Relaxed structures from a DFT study of these cases:
- HfCl4 adsorbed on a full inhibitor layer of butylphosphonic acid (bound by BuPO3H2 → PC4H10O3* + ½ H2; 4.8 per nm²) on bare Pt(111)
- the reaction [C4H9O3P]H* + HfCl4 → [C4H9O3P]HfCl3* + HCl at a full inhibitor layer of butylphosphonic acid (bound by BuPO3H2 → PC4H10O3* + ½ H2; 4.8 per nm²) on bare Pt(111)
- the reaction HfCl4 → HfCl3* + Cl* at a full inhibitor layer of butylphosphonic acid (bound by BuPO3H2 → PC4H10O3* + ½ H2; 4.8 per nm²) on bare Pt(111)
- HfCl4 adsorbed on a full inhibitor layer of butylphosphonic acid (bound by BuPO3H2 → PC4H10O3* + ½ H2; 4.8 per nm²), less one molecule per cell, on bare Pt(111)
- the reaction HfCl4 → HfCl3* + Cl* at a full inhibitor layer of butylphosphonic acid (bound by BuPO3H2 → PC4H10O3* + ½ H2; 4.8 per nm²), less one molecule per cell, on bare Pt(111)

They can include metastable forms and reference structures, such as a clean host or a free molecule. Learned potentials proposed many of the starting structures, and made any amorphous part.

A slab (C28Cl4H70HfO21P7Pt100), relaxed in r2SCAN+rVV10 with the first 50 atoms held:
231
Lattice="13.878 0 0 -6.939 12.0187 0 0 0 30" pbc="T T F"
Pt 0 1.602 6
Pt 2.776 1.602 6
Pt 5.551 1.602 6
Pt 8.327 1.602 6
Pt 11.102 1.602 6
Pt -1.388 4.006 6
Pt 1.388 4.006 6
Pt 4.163 4.006 6
Pt 6.939 4.006 6
Pt 9.715 4.006 6
Pt -2.776 6.41 6
Pt 0 6.41 6
Pt 2.776 6.41 6
Pt 5.551 6.41 6
Pt 8.327 6.41 6
Pt -4.163 8.814 6
Pt -1.388 8.814 6
Pt 1.388 8.814 6
Pt 4.163 8.814 6
Pt 6.939 8.814 6
Pt -5.551 11.217 6
Pt -2.776 11.217 6
Pt 0 11.217 6
Pt 2.776 11.217 6
Pt 5.551 11.217 6
Pt 1.388 0.801 8.266
Pt 4.163 0.801 8.266
Pt 6.939 0.801 8.266
Pt 9.715 0.801 8.266
Pt 12.49 0.801 8.266
Pt 0 3.205 8.266
Pt 2.776 3.205 8.266
Pt 5.551 3.205 8.266
Pt 8.327 3.205 8.266
Pt 11.102 3.205 8.266
Pt -1.388 5.609 8.266
Pt 1.388 5.609 8.266
Pt 4.163 5.609 8.266
Pt 6.939 5.609 8.266
Pt 9.715 5.609 8.266
Pt -2.776 8.012 8.266
Pt 0 8.012 8.266
Pt 2.776 8.012 8.266
Pt 5.551 8.012 8.266
Pt 8.327 8.012 8.266
Pt -4.163 10.416 8.266
Pt -1.388 10.416 8.266
Pt 1.388 10.416 8.266
Pt 4.163 10.416 8.266
Pt 6.939 10.416 8.266
Pt 0.011 0.018 10.522
Pt 8.32 0.019 10.531
Pt 11.105 0 10.489
Pt -1.373 2.402 10.53
Pt 1.382 2.395 10.521
Pt 4.174 2.405 10.51
Pt 6.964 2.387 10.545
Pt 9.709 2.399 10.527
Pt -2.77 4.819 10.527
Pt 0.007 4.815 10.495
Pt 2.791 4.801 10.526
Pt 5.552 4.791 10.522
Pt 8.33 4.81 10.498
Pt -4.136 7.203 10.536
Pt -1.393 7.209 10.527
Pt 1.39 7.231 10.533
Pt 4.165 7.209 10.497
Pt 6.95 7.229 10.525
Pt -2.77 9.624 10.529
Pt 0.018 9.61 10.534
Pt 2.763 9.614 10.521
Pt 5.567 9.611 10.527
Pt 8.318 9.605 10.525
Pt -4.144 11.999 10.53
Pt -1.401 12 10.529
Pt 2.776 1.603 12.747
Pt 5.567 1.591 12.762
Pt 11.106 1.618 12.766
Pt -1.383 4.015 12.775
Pt 1.39 4.022 12.765
Pt 6.96 4.014 12.779
Pt 9.734 4.013 12.779
Pt 0.026 6.407 12.782
Pt 2.782 6.415 12.781
Pt 5.553 6.411 12.761
Pt 8.324 6.401 12.767
Pt -4.165 8.809 12.768
Pt -1.382 8.813 12.769
Pt 4.152 8.808 12.757
Pt -5.561 11.216 12.765
Pt 0.007 11.223 12.776
Pt 2.792 11.219 12.762
Pt 5.539 11.233 12.759
Pt 4.178 4 12.914
Pt -0.001 1.613 12.958
Pt 8.341 1.606 13.007
Pt -2.75 6.413 12.971
Pt 1.381 8.825 12.993
Pt 6.926 8.822 12.968
Pt -2.796 11.214 12.993
C 0.114 1.596 15.012
C 4.145 3.783 14.953
C -2.604 6.47 15.033
C 6.876 8.86 15.032
C 8.6 1.567 15.058
H 4.556 2.785 15.143
C 1.5 8.925 15.057
C -2.744 11.146 15.053
H 1.041 2.132 15.243
H 9.452 2.229 15.241
H 3.086 3.782 15.232
H 9.459 7.609 15.21
H 2.481 9.376 15.245
H 0.225 10.672 15.226
H 5.723 10.677 15.25
H 0.25 0.544 15.282
H 8.903 0.543 15.304
H -2.182 5.51 15.345
H -1.87 7.251 15.26
H 6.828 7.807 15.331
H 7.846 9.27 15.335
H -2.731 10.083 15.317
H -1.768 11.569 15.306
H 2.985 0.88 15.443
H 5.912 4.969 15.424
H 1.519 7.888 15.407
H 4.775 9.202 15.385
H 7.009 2.946 15.527
H -1.196 3.244 15.501
H 11.911 1.658 15.621
H 9.268 5.899 15.558
H 6.587 1.256 15.746
H 4.37 5.788 15.714
C 9.947 6.753 15.694
C 5.741 9.652 15.652
H -4.804 11.375 15.669
C -1.029 2.201 15.8
C 4.881 4.82 15.774
H -0.531 9.169 15.751
C 0.414 9.723 15.754
C -3.837 11.872 15.813
C 7.396 1.983 15.88
Cl 1.244 5.226 16.822
H 9.496 3.382 17.188
C 4.85 4.298 17.208
C -3.783 7.073 17.182
H 8.05 7.794 17.207
C 5.87 9.717 17.176
C 0.859 10.018 17.19
H 1.698 10.723 17.154
C -0.63 2.156 17.276
H 5.455 3.391 17.277
H 7.975 4.239 17.33
H -3.228 8.011 17.297
C -3.459 11.907 17.298
H 4.444 0.398 17.386
C 7.758 2.088 17.374
H 0.318 2.692 17.371
H 3.817 3.991 17.397
H 4.716 11.562 17.37
H 6.848 10.13 17.45
H -0.435 1.118 17.567
H 5.829 8.702 17.587
H 1.241 9.096 17.628
H 3.778 10.086 17.633
H 8.353 1.217 17.663
C 8.529 3.371 17.7
H -3.196 6.305 17.693
H -3.316 10.883 17.659
H -0.614 11.536 17.734
C 8.717 7.186 17.826
C 4.751 10.556 17.805
H 2.316 1.641 17.87
H -1.975 3.754 17.891
H 8.252 6.201 17.911
H 6.843 2.044 17.977
H 4.889 6.295 18.057
C -0.231 10.579 18.103
H 1.501 0.102 18.193
C 2.472 0.607 18.197
C 12.237 2.771 18.241
H -1.075 9.888 18.177
C 5.266 5.3 18.288
H 11.352 2.139 18.374
H 6.343 5.367 18.434
Cl 2.916 7.624 18.642
Cl -0.611 7.2 19.079
Hf 1.327 5.697 19.235
O -4.936 9.416 19.328
P 8.71 7.946 19.441
P 8.887 3.642 19.452
O 3.008 4.545 19.512
O 0.226 4.08 19.64
O 9.99 4.641 19.638
P 4.969 10.736 19.57
O 1.522 11.892 19.689
P -0.865 3.018 19.843
P 4.493 4.752 19.803
P 0.401 10.881 19.756
P 3.042 0.662 19.899
O 4.516 1.156 19.918
H 8.816 1.446 19.931
H 4.318 8.676 19.874
O 6.336 11.344 19.889
O 7.301 7.581 20.047
H -4.351 10.455 20.032
H 2.865 11.602 19.976
H 13.33 0.357 20.104
H 4.738 2.217 20.08
O 9.345 2.278 20.051
O 5.179 3.455 20.226
H 6.736 3.715 20.22
O 7.628 4.177 20.179
H 9.86 6.253 20.155
H 6.678 8.308 20.215
H 0.496 8.751 20.221
O 5.046 9.282 20.171
O 3.887 11.59 20.215
O -0.233 1.722 20.325
O -4.097 7.232 20.313
H 5.579 0.015 20.42
O 0.998 9.581 20.368
H 11.218 4.031 20.487
O -3.884 11.278 20.501
H 1.233 1.716 20.615
O 2.25 1.683 20.73
O -0.754 11.299 20.701
O -1.897 3.516 20.882
O 4.674 5.841 20.916
H 3.818 6.092 21.334
Cl 1.642 6.372 21.56

A slab (C28H70O21P7Pt100), relaxed in r2SCAN+rVV10 with the first 50 atoms held:
226
Lattice="13.878 0 0 -6.939 12.0187 0 0 0 27.5" pbc="T T F"
Pt 0 1.602 6
Pt 2.776 1.602 6
Pt 5.551 1.602 6
Pt 8.327 1.602 6
Pt 11.102 1.602 6
Pt -1.388 4.006 6
Pt 1.388 4.006 6
Pt 4.163 4.006 6
Pt 6.939 4.006 6
Pt 9.715 4.006 6
Pt -2.776 6.41 6
Pt 0 6.41 6
Pt 2.776 6.41 6
Pt 5.551 6.41 6
Pt 8.327 6.41 6
Pt -4.163 8.814 6
Pt -1.388 8.814 6
Pt 1.388 8.814 6
Pt 4.163 8.814 6
Pt 6.939 8.814 6
Pt -5.551 11.217 6
Pt -2.776 11.217 6
Pt 0 11.217 6
Pt 2.776 11.217 6
Pt 5.551 11.217 6
Pt 1.388 0.801 8.266
Pt 4.163 0.801 8.266
Pt 6.939 0.801 8.266
Pt 9.715 0.801 8.266
Pt 12.49 0.801 8.266
Pt 0 3.205 8.266
Pt 2.776 3.205 8.266
Pt 5.551 3.205 8.266
Pt 8.327 3.205 8.266
Pt 11.102 3.205 8.266
Pt -1.388 5.609 8.266
Pt 1.388 5.609 8.266
Pt 4.163 5.609 8.266
Pt 6.939 5.609 8.266
Pt 9.715 5.609 8.266
Pt -2.776 8.012 8.266
Pt 0 8.012 8.266
Pt 2.776 8.012 8.266
Pt 5.551 8.012 8.266
Pt 8.327 8.012 8.266
Pt -4.163 10.416 8.266
Pt -1.388 10.416 8.266
Pt 1.388 10.416 8.266
Pt 4.163 10.416 8.266
Pt 6.939 10.416 8.266
Pt 0.007 0.016 10.532
Pt -1.378 2.387 10.526
Pt 1.379 2.382 10.535
Pt 4.168 2.417 10.538
Pt 6.953 2.388 10.544
Pt 9.702 2.388 10.528
Pt -2.77 4.815 10.511
Pt 0.01 4.806 10.487
Pt 2.788 4.796 10.515
Pt 5.552 4.795 10.516
Pt 8.327 4.806 10.492
Pt -4.136 7.207 10.527
Pt -1.394 7.216 10.519
Pt 1.391 7.233 10.511
Pt 4.172 7.217 10.491
Pt 6.956 7.231 10.513
Pt -5.55 9.621 10.512
Pt -2.757 9.639 10.52
Pt 0.026 9.619 10.541
Pt 2.761 9.617 10.539
Pt 5.571 9.613 10.533
Pt -4.134 12.015 10.541
Pt -1.394 12.012 10.544
Pt 4.159 12.006 10.5
Pt 8.321 0.022 10.551
Pt -1.389 3.995 12.746
Pt 0.019 6.395 12.745
Pt 2.784 6.418 12.741
Pt 5.567 6.428 12.748
Pt -4.141 8.818 12.738
Pt 2.776 1.613 12.789
Pt 5.557 1.608 12.79
Pt 11.1 1.597 12.772
Pt 1.395 4.01 12.764
Pt 6.949 4.021 12.774
Pt 9.731 4.005 12.756
Pt 8.331 6.4 12.757
Pt -1.372 8.819 12.768
Pt 4.159 8.814 12.774
Pt -5.555 11.231 12.767
Pt 0.01 11.227 12.8
Pt 2.782 11.214 12.799
Pt 5.54 11.216 12.779
Pt 4.172 4.025 12.938
Pt -2.755 6.408 12.937
Pt 6.953 8.817 12.94
Pt -0.005 1.6 13
Pt 8.328 1.625 13.026
Pt 1.379 8.805 13.005
Pt -2.783 11.217 13.009
C 4.248 4.349 14.97
C -2.611 6.357 14.993
C 7.266 8.841 14.983
C -0.136 1.659 15.069
C 8.37 1.709 15.1
H 9.943 3.18 15.085
H 5.116 4.999 15.136
C 1.405 8.491 15.051
H 8.216 9.37 15.08
C -2.749 11.089 15.074
H -1.178 3.538 15.206
H 3.346 4.922 15.206
H -1.632 6.784 15.241
H 1.282 7.408 15.184
H 12.885 1.034 15.337
H 0.57 3.684 15.318
H -2.604 5.299 15.271
H 7.427 7.796 15.258
H -3.844 8.101 15.274
H -2.656 10.023 15.307
H 5.666 10.281 15.313
H 2.85 0.705 15.441
H 8.87 0.769 15.375
H 0.773 1.172 15.428
H 7.314 1.677 15.383
H 5.078 2.393 15.357
H 2.419 8.759 15.355
H -0.632 9.099 15.45
H -1.814 11.581 15.357
H 9.198 6.574 15.52
H 4.62 8.027 15.524
C -0.28 3.057 15.629
H -4.848 11.156 15.623
C 9.091 2.901 15.726
C -3.729 7.092 15.692
H 3.394 2.575 15.824
C 4.358 3.093 15.803
H 8.43 3.775 15.751
C 6.192 9.468 15.838
H 0.574 10.325 15.783
C -3.918 11.707 15.811
C 0.376 9.251 15.86
C 5.195 8.447 16.365
H 6.68 9.962 16.689
H 7.451 0.327 16.757
H 5.747 7.606 16.804
H 3.611 9.806 16.993
H 10.197 1.642 17.073
C 9.673 2.603 17.118
C -0.379 3.087 17.157
C 4.816 3.428 17.223
H 5.765 3.973 17.161
H 0.133 5.197 17.203
C -3.462 7.2 17.19
H 10.442 3.352 17.339
C 0.407 8.779 17.323
C -3.616 11.764 17.316
O 6.723 0.135 17.364
H 4.291 0.236 17.443
H -1.587 4.887 17.374
H 3.486 5.15 17.408
H -2.521 7.739 17.352
H 0.043 7.746 17.362
C 4.24 9.011 17.412
H -1.183 2.432 17.505
H -4.844 8.858 17.497
H 0.542 2.688 17.588
H -3.327 6.197 17.606
H 2.119 1.491 17.659
C -0.597 4.515 17.658
H 1.441 8.754 17.675
H -3.505 10.751 17.715
H 5.006 2.504 17.774
H 3.564 8.229 17.774
H 8.373 7.267 17.891
C 9.272 7.884 17.939
H 7.664 2.289 17.96
C 3.785 4.266 17.98
H -1.456 9.736 17.989
H 1.294 0.007 18.145
C 2.269 0.509 18.122
H 2.872 3.692 18.172
C 8.673 2.553 18.289
C -0.416 9.616 18.307
O 7.705 5.087 18.425
O 5.884 10.909 18.58
P 0.262 11.25 18.607
O 1.737 11.243 18.747
H 6.835 5.443 18.833
P 5.028 9.747 18.868
H 8.969 1.777 19.001
P 8.535 4.051 19.257
O 5.479 5.933 19.344
H -0.452 9.118 19.28
P -0.407 4.684 19.434
P 4.411 4.891 19.538
H 5.538 7.665 19.545
O 5.907 8.581 19.526
H 3.086 10.474 19.538
O 9.905 4.578 19.585
H 5.6 0.356 19.723
P -4.168 8.183 19.662
P 2.789 0.832 19.821
O 4.208 1.38 19.778
O 0.964 4.247 19.845
O -0.615 6.209 19.764
O -3.362 9.424 19.802
O -0.487 11.875 19.823
H 11.422 4.028 19.938
O 3.847 9.945 19.884
H 10.172 6.046 20.014
H -1.526 6.515 19.964
H 4.636 2.718 20.133
O -1.5 3.827 20.138
H 1.516 2.684 20.164
H 2.33 5.063 20.217
O -3.298 6.962 20.158
H 7.567 8.456 20.153
O 5.048 3.668 20.292
O 3.223 5.499 20.331
H -3.877 10.709 20.346
O 1.776 1.793 20.506
H 6.778 3.669 20.526
O 8.406 8.097 20.522
O 7.761 3.726 20.574
O -4.29 11.583 20.679

A slab (C28Cl4H70HfO21P7Pt100), relaxed in r2SCAN+rVV10 with the first 50 atoms held:
231
Lattice="13.878 0 0 -6.939 12.0187 0 0 0 30" pbc="T T F"
Pt 0 1.602 6
Pt 2.776 1.602 6
Pt 5.551 1.602 6
Pt 8.327 1.602 6
Pt 11.102 1.602 6
Pt -1.388 4.006 6
Pt 1.388 4.006 6
Pt 4.163 4.006 6
Pt 6.939 4.006 6
Pt 9.715 4.006 6
Pt -2.776 6.41 6
Pt 0 6.41 6
Pt 2.776 6.41 6
Pt 5.551 6.41 6
Pt 8.327 6.41 6
Pt -4.163 8.814 6
Pt -1.388 8.814 6
Pt 1.388 8.814 6
Pt 4.163 8.814 6
Pt 6.939 8.814 6
Pt -5.551 11.217 6
Pt -2.776 11.217 6
Pt 0 11.217 6
Pt 2.776 11.217 6
Pt 5.551 11.217 6
Pt 1.388 0.801 8.266
Pt 4.163 0.801 8.266
Pt 6.939 0.801 8.266
Pt 9.715 0.801 8.266
Pt 12.49 0.801 8.266
Pt 0 3.205 8.266
Pt 2.776 3.205 8.266
Pt 5.551 3.205 8.266
Pt 8.327 3.205 8.266
Pt 11.102 3.205 8.266
Pt -1.388 5.609 8.266
Pt 1.388 5.609 8.266
Pt 4.163 5.609 8.266
Pt 6.939 5.609 8.266
Pt 9.715 5.609 8.266
Pt -2.776 8.012 8.266
Pt 0 8.012 8.266
Pt 2.776 8.012 8.266
Pt 5.551 8.012 8.266
Pt 8.327 8.012 8.266
Pt -4.163 10.416 8.266
Pt -1.388 10.416 8.266
Pt 1.388 10.416 8.266
Pt 4.163 10.416 8.266
Pt 6.939 10.416 8.266
Pt 0.007 0.013 10.524
Pt -1.368 2.392 10.528
Pt 1.383 2.377 10.537
Pt 4.163 2.401 10.514
Pt 6.952 2.385 10.504
Pt 9.715 2.397 10.517
Pt -2.751 4.825 10.514
Pt 0.03 4.796 10.492
Pt 2.801 4.777 10.549
Pt 5.532 4.807 10.496
Pt 8.334 4.824 10.474
Pt -4.124 7.206 10.538
Pt -1.384 7.203 10.526
Pt 1.401 7.22 10.51
Pt 4.159 7.221 10.489
Pt 6.95 7.241 10.525
Pt -2.766 9.625 10.519
Pt 0.023 9.61 10.534
Pt 5.565 9.614 10.531
Pt 8.322 9.609 10.521
Pt -4.137 12.001 10.538
Pt -1.382 11.995 10.514
Pt 4.156 12.003 10.525
Pt 8.357 0.014 10.601
Pt 2.754 9.637 10.576
Pt 5.551 1.581 12.739
Pt 9.765 4.036 12.725
Pt 6.936 4.05 12.692
Pt 2.782 1.592 12.781
Pt 11.118 1.627 12.763
Pt -1.358 4.007 12.77
Pt 1.408 3.996 12.796
Pt 0.025 6.371 12.756
Pt 2.796 6.388 12.765
Pt 5.555 6.417 12.75
Pt 8.326 6.43 12.76
Pt -4.162 8.813 12.764
Pt -1.384 8.799 12.76
Pt 4.163 8.8 12.76
Pt -5.548 11.219 12.768
Pt 0.002 11.216 12.781
Pt 5.559 11.224 12.767
Pt 8.296 1.679 12.942
Pt 0.004 1.599 12.993
Pt 4.187 3.977 12.98
Pt -2.749 6.417 13
Pt 1.351 8.772 12.959
Pt 6.927 8.829 12.991
Pt -2.781 11.204 12.974
Pt 2.785 11.231 12.96
H 9.478 3.79 14.842
C 8.235 2.039 14.976
C 4.659 3.783 14.975
C 1.425 8.425 14.987
C 7.051 9.046 15.042
C -2.524 11.045 15.005
C 0.092 1.633 15.051
H 5.382 2.961 15.055
C -2.636 6.367 15.068
H 5.31 6.86 15.075
H 1.332 7.342 15.133
H -1.184 3.391 15.191
H 7.798 4.161 15.231
H 5.184 4.704 15.247
H 2.447 8.73 15.221
H -2.266 9.996 15.181
H 7.349 10.09 15.179
H -1.635 11.646 15.236
H 8.982 1.338 15.342
H 7.243 1.733 15.323
H 1.106 1.989 15.255
H -2.604 5.308 15.348
H -1.674 6.819 15.335
H -3.868 8.103 15.34
H 7.889 8.409 15.324
H 0.018 0.592 15.383
C 8.6 3.437 15.429
Cl 3.149 11.257 15.366
H 9.144 6.584 15.457
H 4.966 9.319 15.539
H 2.936 2.657 15.609
C -3.793 7.079 15.736
H 0.453 10.226 15.666
H -4.568 10.858 15.698
H 3.003 0.479 15.76
C -0.918 2.504 15.786
H -0.562 8.795 15.762
H 12.03 1.945 15.948
C 3.509 3.533 15.923
H 2.811 4.38 15.9
C 5.839 8.765 15.902
C 0.463 9.158 15.899
C -3.668 11.446 15.91
C 5.487 7.298 16.074
H 3.343 7.443 16.402
H 6.331 6.741 16.498
H 1.596 11.81 16.724
C 9.033 3.497 16.892
H 0.455 3.721 16.908
C 4.227 7.043 16.907
H 6.063 9.202 16.886
H 9.647 4.386 17.048
H 4.057 5.968 17.022
H 9.668 2.629 17.102
C -0.317 2.974 17.117
C 4.071 3.334 17.34
C -3.701 7.163 17.264
C 0.927 8.902 17.338
O 7.894 0.092 17.426
H 4.472 2.321 17.45
H -5.045 8.853 17.428
H 1.997 9.127 17.392
C -3.206 11.228 17.353
H 4.924 4.007 17.472
H 8.018 7.307 17.491
H -2.986 10.165 17.507
H -2.255 11.76 17.48
H 0.177 2.129 17.607
H -2.814 7.733 17.563
H 0.836 7.834 17.557
H 7.189 2.686 17.732
H -1.82 4.466 17.655
H 10.294 6.166 17.702
H 7.286 4.452 17.774
C 8.919 7.833 17.823
C 7.869 3.53 17.881
C -1.364 3.558 18.067
H 2.429 4.481 18.101
H 2.328 0.658 18.153
H 11.702 2.838 18.226
H -0.862 9.826 18.214
Cl 5.862 11.838 18.282
C 3.048 3.638 18.429
C 0.198 9.68 18.444
C -4.189 11.701 18.424
O 4.295 9.22 18.545
H 2.345 2.816 18.597
P 4.225 7.697 18.566
H -5.04 11.027 18.558
P 0.898 11.288 18.753
O 5.482 7.178 19.324
O 2.915 7.29 19.278
O 2.33 11.111 19.304
H 0.241 9.149 19.399
O 9.077 2.002 19.632
P 8.475 3.438 19.553
O 0.343 5.022 19.59
H 5.388 6.184 19.607
P 8.83 7.972 19.607
H 6.045 0.377 19.746
P -0.747 3.951 19.692
Hf 4.252 10.881 19.709
O 7.038 0.045 19.786
O 4.722 0.915 19.831
O 9.552 4.464 19.839
O 5.082 4.769 19.858
H 2.849 6.449 19.876
O 7.663 8.988 19.924
P 3.688 4.179 20.032
H 6.81 8.533 20.046
P -3.349 11.926 19.989
H 1.248 4.999 20.103
H 8.9 5.831 20.138
O 8.308 6.642 20.221
O -3.745 8.437 20.153
H 9.739 1.806 20.331
O -0.045 2.698 20.327
H 6.46 4.029 20.289
H 11.005 4.394 20.266
H -3.249 9.672 20.368
O 7.285 3.519 20.548
O -2.768 10.613 20.503
H -0.669 2.003 20.625
H 4.345 2.224 20.635
O -1.905 4.409 20.595
O 2.653 5.155 20.587
O 2.508 0.448 21.002
O 3.769 2.956 21.021
Cl 11.357 0.872 21.181
H 2.597 1.393 21.217
Cl 4.78 9.564 21.567

A slab (C28Cl4H70HfO21P7Pt100), relaxed in r2SCAN+rVV10 with the first 50 atoms held:
231
Lattice="13.878 0 0 -6.939 12.0187 0 0 0 30" pbc="T T F"
Pt 0 1.602 6
Pt 2.776 1.602 6
Pt 5.551 1.602 6
Pt 8.327 1.602 6
Pt 11.102 1.602 6
Pt -1.388 4.006 6
Pt 1.388 4.006 6
Pt 4.163 4.006 6
Pt 6.939 4.006 6
Pt 9.715 4.006 6
Pt -2.776 6.41 6
Pt 0 6.41 6
Pt 2.776 6.41 6
Pt 5.551 6.41 6
Pt 8.327 6.41 6
Pt -4.163 8.814 6
Pt -1.388 8.814 6
Pt 1.388 8.814 6
Pt 4.163 8.814 6
Pt 6.939 8.814 6
Pt -5.551 11.217 6
Pt -2.776 11.217 6
Pt 0 11.217 6
Pt 2.776 11.217 6
Pt 5.551 11.217 6
Pt 1.388 0.801 8.266
Pt 4.163 0.801 8.266
Pt 6.939 0.801 8.266
Pt 9.715 0.801 8.266
Pt 12.49 0.801 8.266
Pt 0 3.205 8.266
Pt 2.776 3.205 8.266
Pt 5.551 3.205 8.266
Pt 8.327 3.205 8.266
Pt 11.102 3.205 8.266
Pt -1.388 5.609 8.266
Pt 1.388 5.609 8.266
Pt 4.163 5.609 8.266
Pt 6.939 5.609 8.266
Pt 9.715 5.609 8.266
Pt -2.776 8.012 8.266
Pt 0 8.012 8.266
Pt 2.776 8.012 8.266
Pt 5.551 8.012 8.266
Pt 8.327 8.012 8.266
Pt -4.163 10.416 8.266
Pt -1.388 10.416 8.266
Pt 1.388 10.416 8.266
Pt 4.163 10.416 8.266
Pt 6.939 10.416 8.266
Pt 0.003 0.016 10.537
Pt -1.373 2.386 10.531
Pt 1.378 2.375 10.528
Pt 4.162 2.398 10.506
Pt 6.955 2.388 10.503
Pt 9.716 2.396 10.524
Pt -2.753 4.826 10.514
Pt 0.025 4.794 10.486
Pt 2.801 4.776 10.537
Pt 5.535 4.802 10.496
Pt 8.336 4.823 10.475
Pt -4.125 7.211 10.54
Pt -1.389 7.207 10.524
Pt 1.402 7.219 10.503
Pt 4.166 7.221 10.485
Pt 6.952 7.238 10.519
Pt -2.768 9.628 10.524
Pt 0.027 9.607 10.539
Pt 5.569 9.618 10.535
Pt 8.32 9.613 10.528
Pt -4.144 11.998 10.537
Pt -1.382 11.993 10.51
Pt 4.154 12.002 10.535
Pt 8.352 0.022 10.598
Pt 2.753 9.637 10.575
Pt 5.556 1.586 12.725
Pt 9.761 4.032 12.732
Pt 6.938 4.055 12.701
Pt 0.019 6.365 12.741
Pt 2.806 6.378 12.748
Pt 2.776 1.595 12.764
Pt 11.113 1.623 12.778
Pt -1.367 4.005 12.762
Pt 1.406 3.996 12.78
Pt 5.563 6.411 12.753
Pt 8.336 6.424 12.756
Pt -4.16 8.821 12.774
Pt -1.384 8.805 12.765
Pt 4.168 8.79 12.752
Pt -5.557 11.217 12.789
Pt 0.004 11.213 12.777
Pt 5.559 11.226 12.784
Pt 2.768 11.219 12.942
Pt 0.007 1.606 13.01
Pt 8.291 1.696 12.964
Pt 4.189 3.977 12.956
Pt -2.751 6.422 13.002
Pt 1.362 8.74 12.97
Pt 6.943 8.821 12.981
Pt -2.777 11.217 12.961
H 9.397 3.849 14.887
C 8.144 2.092 14.995
C 4.557 3.702 14.963
C 1.404 8.258 14.979
C 6.964 8.707 15.041
C -2.555 11.212 15.001
C 0.135 1.763 15.065
H 4.514 2.621 15.148
H -1.004 3.614 15.147
H 5.59 4.026 15.133
C -2.621 6.349 15.067
H 1.358 7.165 15.071
H 1.165 2.094 15.244
H -1.629 11.761 15.206
H 7.119 1.841 15.285
H -2.718 5.292 15.339
H -1.606 6.672 15.326
H 7.332 7.698 15.253
H 4.88 8.25 15.283
H 2.395 8.593 15.299
H -2.384 10.166 15.279
Cl 2.909 11.228 15.326
H 8.835 1.349 15.389
H 7.756 4.206 15.398
H -3.662 8.215 15.38
H 7.713 9.433 15.376
H 0.026 0.744 15.452
H 3.022 0.797 15.525
C 8.556 3.461 15.501
H 9.212 6.791 15.502
H -0.664 8.568 15.534
H 5.262 9.948 15.52
H 2.59 4.116 15.74
H 3.655 5.513 15.703
C 5.628 8.935 15.71
H 0.347 9.982 15.681
H -4.614 11.211 15.674
C -0.841 2.707 15.751
C -3.677 7.184 15.762
C 0.336 8.902 15.835
C -3.691 11.785 15.824
H 12.062 2.222 15.863
C 3.628 4.433 15.898
H 1.221 11.745 16.413
C 9.091 3.416 16.93
H 0.551 3.823 16.943
H 9.86 2.636 16.971
C -0.277 3.128 17.115
O 0.521 11.902 17.118
H 9.588 4.364 17.153
C 5.691 8.704 17.223
C 4.047 4.165 17.348
C -3.552 7.221 17.291
H 8.272 7.902 17.318
C 0.599 8.538 17.305
C -3.263 11.739 17.29
H 4.549 0.373 17.418
H 6.155 7.733 17.436
H 3.733 7.847 17.433
H 4.057 3.083 17.534
H 5.071 4.52 17.502
H 0.225 7.53 17.509
H 1.676 8.494 17.477
H 3.739 9.6 17.489
H -2.914 10.723 17.511
H 0.132 2.249 17.622
H -1.742 4.684 17.58
H -2.578 7.62 17.595
H 10.271 6.202 17.692
H 6.312 9.474 17.693
H 7.47 2.239 17.807
C 4.284 8.711 17.819
H -4.467 9.144 17.78
C 9.194 8.075 17.879
Cl 12.144 0.188 18.03
C 8.042 3.145 18.018
C -1.327 3.773 18.025
H 7.34 3.98 18.116
H 3.039 5.927 18.078
H 2.293 1.147 18.219
H 11.723 3.073 18.177
H 2.084 4.476 18.187
H -1.072 9.671 18.17
H -5.248 11.51 18.185
C 2.595 0.098 18.305
C 3.1 4.857 18.312
C -0.005 9.488 18.343
P 0.768 11.09 18.423
O 2.23 11.026 18.781
H 0.091 9.072 19.352
O 9.854 1.757 19.469
O 0.212 5.401 19.532
O -0.021 11.913 19.526
P 8.893 2.938 19.57
P 8.784 7.757 19.585
P 4.224 8.631 19.613
P -0.719 4.181 19.651
H 8.921 5.489 19.841
O 8.3 6.311 19.76
H 5.307 0.526 19.9
O 9.64 4.223 19.895
P -3.695 11.836 19.941
Hf 3.771 11.951 19.924
O 2.788 8.141 20.007
O 7.633 8.692 20.002
O 4.422 0.882 20.137
P 3.443 4.775 20.064
H 1.056 5.48 20.123
O 5.307 7.701 20.13
H 6.69 8.276 20.09
O 0.17 3.019 20.199
O 4.38 10.047 20.186
O -3.191 10.463 20.182
H 11.032 4.325 20.333
O 4.923 5.167 20.331
H 5.13 6.158 20.27
H 3.958 2.634 20.374
H 2.683 7.219 20.382
H -3.534 8.963 20.429
H 0.517 11.923 20.375
O -3.848 8.004 20.471
H -0.325 2.271 20.61
O 3.284 3.309 20.576
O -1.869 4.466 20.627
O 7.798 2.627 20.663
O 2.421 5.646 20.752
O 2.104 0.328 20.897
H 8.104 1.962 21.312
Cl 12.271 0.854 21.528
Cl 1.974 11.891 21.75
H 2.142 0.001 21.804
